Relaxed structures from a DFT study of the gas-phase ligand exchange ZrH2Cl2 + BH3 → ZrH3Cl + BH2Cl

They can include metastable forms and fragments. Learned potentials proposed many of the starting structures.

The reactants' complex (1 B, 2 Cl, 5 H and 1 Zr atoms, singlet), relaxed in ωB97X-D3(BJ):
9
pbc="F F F"
Zr -0.03 0.928 -0.199
Cl 1.792 2.203 0.479
Cl -2.045 2.016 0.203
H 0.116 -1.018 -0.91
H 0.103 0.925 -2.01
B 0.038 -1.287 0.323
H 0.963 -0.613 0.835
H -1.011 -0.708 0.69
H 0.074 -2.446 0.589
